W2MoSe6 in P-6m2, 2 GPa; GFN1-xTB (tight binding); mean electron effective mass 0.74 m_e
HgCoC4N4Se4 in I-4, -1.6% biaxial strain in the (001) plane; HISS; mean electron effective mass 3.82 m_e
TlSbP2S6 in P21; PBEsol; mean electron effective mass 0.93 m_e
C5FeTe5 in C2/c; MS-PBEl; mean electron effective mass 2.08 m_e
Tl3SeO4F in I4/mcm, under uniaxial strain of +2.4% in the [001] direction, other dimensions fixed; r²SCAN; mean electron effective mass 0.51 m_e
Cd2ZnSSe2 in Cmc21, +2.4% uniaxial deformation along [100]; r²SCAN; mean electron effective mass 0.13 m_e
Sr2OTe in P4/nmm; r²SCAN; mean electron effective mass 0.36 m_e
CdBAsO5 in P3121; r²SCAN; mean electron effective mass 0.34 m_e
ScZn3AlO6 in R3m, 4.5 GPa; SCAN; mean electron effective mass 0.36 m_e
YAuO2 in P63/mmc, +1.5% uniaxial deformation along [11-20]; PBEsol; mean electron effective mass 0.42 m_e
Cs2PdCdBr6 in I4/mmm; TASK; mean electron effective mass 1.33 m_e
MgLu2O4 in Cmce; AM05; mean electron effective mass 0.35 m_e